Calculated properties

formula & symmetry & system & functional & remark & result & experimental value \\
\hline
molybdenum diselenide (MoSe$_2$) & - & nanosheet & r2SCAN & - & work function 4.7 eV & - \\
Na$_2$LiS$_3$ & Amm2 & (001) in-plane biaxial strain of -2% & HSE06 & - & calculated band gap 1.5 eV & - \\
SiO2 & P6222 & +3% uniaxial strain along [0001], other dimensions held & TPSS & doubtful & hole mass (harmonic mean over directions) 2.523 m_e & - \\
FeCoNi & Amm2 & +3% biaxial strain in the (001) plane & EAM (force field) & doubtful & volume 11 Å³ per atom & - \\
Sn$_2$SiGe$_3$ & P3m1 & (0001) in-plane biaxial strain of -1% & PET-MAD-S 1.6 (machine-learned potential) & - & volume 26 Å³ per atom & - \\
TiTaRe2 & Pmmm & -1% biaxial strain in the (010) plane & PBE & - & calculated band gap 0.0 eV & - \\
AlB2-type magnesium diboride & P6/mmm & uniaxial strain ∥ [1$\bar{1}$00]: +4.5% & PBE & - & lattice constant a 3.175 Å; lattice constant c 3.508 Å; density 2.558 g/cm³; mean distance to the nearest neighbour 2.033 Å; shortest distance from Mg to its first shell of neighbours 2.498 Å; longest distance from Mg to its first shell of neighbours 2.564 Å & unstrained MgB2 (AlB2 type, P6/mmm): density = 2.62 g/cm³ (powder, directly measured); unstrained MgB2 (P6/mmm): a = 3.085, c = 3.523 Å (polycrystal, XRD Rietveld refinement) \\
Ag$_2$InSn & P3m1 & - & SevenNet-0 (machine-learned potential) & - & volume 23 Å³ per atom & - \\